wolframite-type MgMoO4 (P2/c), Cr substituting for Mo, 1 in 4 | GGA-PBEsol | substitution energy E$_{sub}$ 2.02 eV
Ba4SrIn6 (P-6m2), Ga substituting for In (10-fold site), 1 in 18 | r2SCAN meta-GGA | substitution energy E$_{sub}$ 0.15 eV
Hf3Te2 (I4/mmm), Fe substituting for Hf (13-fold site), 1 in 15 | DFT-LDA (remark: doubtful: it includes the strain energy of another functional's geometry) | substitution energy E$_{sub}$ 1.90 eV
post-titanite CaGe$_{2}$O$_{5}$, Au substitutional on Ge (6-fold site), on 1 of 8 sublattice sites | SevenNet-l3i5 (machine-learned potential) (remark: doubtful) | substitution energy E$_{sub}$ 5.70 eV
SnSbAs2 (R3m), Cd substituting for Sb, 1 in 7 | DFT-LDA (remark: doubtful: it includes the strain energy of another functional's geometry) | substitution energy E$_{sub}$ -0.17 eV
YAgCu (No. 107), Sr substitutional on Y, on 1 of 9 sublattice sites | GGA-PBEsol | substitution energy E$_{sub}$ 1.10 eV
LaInOSe$_{2}$ (No. 39), Lu substitutional on La, on 1 of 8 sublattice sites | PET-OMat-S+D3(BJ) (machine-learned potential) | substitution energy E$_{sub}$ 0.37 eV
MgPbSe$_{2}$ (No. 12), S substitutional on Se (next to 3 Mg and 3 Pb), on 1 of 16 sublattice sites | HSE06 hybrid DFT (remark: doubtful: it includes the strain energy of another functional's geometry) | substitution energy E$_{sub}$ -0.10 eV
Al2B3As3Sb2 (C2), Ga substituting for Al (site 2 of 2), 1 in 10 | DFT-LDA (remark: doubtful: it includes the strain energy of another functional's geometry) | substitution energy E$_{sub}$ 0.08 eV
Ti$_{4}$C$_{2}$SSe (No. 187), F substitutional on S, on 1 of 4 sublattice sites | SevenNet-0 (machine-learned potential) | substitution energy E$_{sub}$ -0.89 eV
HfTiNiSi$_{2}$ (No. 119), Sc substitutional on Hf, on 1 of 5 sublattice sites | optB86b-vdW (remark: doubtful: it includes the strain energy of another functional's geometry) | substitution energy E$_{sub}$ -0.50 eV
Ca$_{2}$Ga$_{2}$O$_{5}$ (No. 46), Hf substitutional on Ga (4-fold site), on 1 of 8 sublattice sites | SevenNet-0 (machine-learned potential) | substitution energy E$_{sub}$ -2.64 eV
Mg$_{2}$Si (No. 225), Sn substitutional on Si, on 1 of 16 sublattice sites | r2SCAN+SOC | substitution energy E$_{sub}$ 0.01 eV
Sr$_{3}$MnN$_{3}$ (No. 176), B substitutional on N, on 1 of 12 sublattice sites | r2SCAN meta-GGA | substitution energy E$_{sub}$ 3.03 eV
La$_{2}$Ir$_{3}$RhSi$_{4}$ (No. 21), In substitutional on Si (next to 4 Ir and 1 Si), on 1 of 12 sublattice sites | r2SCAN+D3(BJ) | substitution energy E$_{sub}$ 1.85 eV
Au$_{3}$Ag$_{2}$In$_{3}$ (No. 12), Mg substitutional on In (next to 4 Ag and 6 Au), on 1 of 9 sublattice sites | GGA-PBEsol | substitution energy E$_{sub}$ -0.83 eV